DFT results

Formula, Symmetry, System, Functional, Result
InGa2AlP4, P3m1, at the lattice parameters of InGa2AlAs4, HSE06, average distance from each atom to its closest neighbor 2.480 Å; mean P-site bond distance (CN = 4) 2.508 Å
SrSbAs, P3m1, on the lattice of BaSbAs, r²SCAN, average distance from each atom to its closest neighbor 3.056 Å; mean Sr-site bond distance (CN = 12) 3.703 Å
Ra2SrBr6, P-62m, on the lattice of Ba2SrBr6, r²SCAN, average distance from each atom to its closest neighbor 3.268 Å; mean Ra-site bond distance (CN = 9) 3.421 Å
Sn2PbSiO8, Imm2, at the lattice parameters of Sn2GeSiO8, GGA-PBEsol, average distance from each atom to its closest neighbor 1.852 Å; mean Pb-site bond distance (CN = 6) 2.071 Å
NbWO5, Amm2, at the lattice parameters of RuWO5, r²SCAN, average distance from each atom to its closest neighbor 1.895 Å; mean Nb-site bond distance (CN = 6) 1.985 Å
Ag4Li2InGa, Cmmm, at the lattice parameters of Ag4Zn2InGa, r²SCAN, average distance from each atom to its closest neighbor 2.855 Å; mean Li-site bond distance (CN = 12) 2.890 Å
LaMoN3, Pmc21, "uniaxial ε_[010] = +1.6%, ε_⊥ = 0", r²SCAN, average distance from each atom to its closest neighbor 1.976 Å; minimum first-shell coordination distance d_min of Mo 1.790 Å; longest Mo–X distance (X = first-shell neighbor) 2.014 Å
Sn3Se2Te, P21/m, at the lattice parameters of Pb3Se2Te, r²SCAN, average distance from each atom to its closest neighbor 2.889 Å; mean Sn-site bond distance (CN = 6) 3.153 Å
Ni3Si, Pm-3m, +2.25% shear strain between [110] and [001], r²SCAN, average distance from each atom to its closest neighbor 2.430 Å; minimum first-shell coordination distance d_min of Si 2.430 Å; longest Si–X distance (X = first-shell neighbor) 2.469 Å
Au3AsSe4, P-43m, at the lattice parameters of Ag3AsSe4, r²SCAN, average distance from each atom to its closest neighbor 2.549 Å; mean Au-site bond distance (CN = 4) 2.585 Å
HfMo3C2N2, P-3m1, at the lattice parameters of NbMo3C2N2, GGA-PBEsol, average distance from each atom to its closest neighbor 2.162 Å; mean Hf-site bond distance (CN = 6) 2.309 Å
HfGeN2O, I4mm, at the lattice parameters of HfZrN2O, r²SCAN, average distance from each atom to its closest neighbor 1.985 Å; mean Ge-site bond distance (CN = 5) 2.074 Å